Simulation summary

[r2SCAN] a Ti vacancy in a stack of monoclinic HfO2(010) between TiN(001) electrodes, 4.2 Å inside the electrode from interface 1, at a site bonded to 6 N, 9.4×10¹³ per cm² (remark: one site in one model; not checked against measurements): formation energy at the electrode's Fermi level (against hcp Ti) = 3.33 eV